Compound	Symmetry	System	Method	Result
Ni2PtCo3Fe2	Pmmm, No. 47	-	LDA	electronic density of states near the Fermi level (within about 0.2 eV) 0.878 states/eV per atom; DOS spin polarization near E_F -34.83 %; largest single-site spin moment (m_max) 2.622 μB
V8CN	P4/mmm	at 3 GPa	PBE	electronic density of states near the Fermi level (within about 0.2 eV) 1.278 states/eV per atom
Si2CGe	P3m1, No. 156	-	PBE+D3	electronic density of states near the Fermi level (within about 0.2 eV) 0.257 states/eV per atom
Mn6SiSnC2	P4/mmm	-1.2% biaxial strain in the (001) plane	PBEsol	electronic density of states near the Fermi level (within about 0.2 eV) 0.659 states/eV per atom; DOS spin polarization near E_F -35.07 %; largest single-site spin moment (m_max) 0.992 μB; mean in-plane stress (negative in compression) -7.194 GPa